First-principles data

Formula & Case & Method & Remark & Change in slab spin moment due to the molecular overlayer (ferromagnetic state) [μB per molecule] \\
\hline
adsorbate-free Co(0001) surface & ordered monolayer of the sulfonic acid C12H26O3S (R-SO3H → RSO3* + ½ H2, R = dodecyl), coverage 3.17 molecules nm⁻², 1 per surface cell & optB88-vdW on rev-vdW-DF2 geometries & not checked against measurements; uncertain by about 0.2 μB & 0.0 \\